Simulation summary

DFT-HSE06 gives Li<sub>2</sub>FeGaO<sub>4</sub> (P2/m, #10) a sizes of the largest moments within atomic spheres (Fe) of 4.04 μB and a sizes of the largest moments within atomic spheres (O) of 0.21 μB.
r²SCAN+U+rVV10 shifted to the HSE06 gap predicts that TlTi<sub>2</sub>Cl<sub>6</sub> (C2/m, #12) has a calculated onset above band gap of 0.00 eV, an onset of direct absorption at 10 per μm of 1.05 eV and a direct absorption at 589 nm of 0.11 per μm.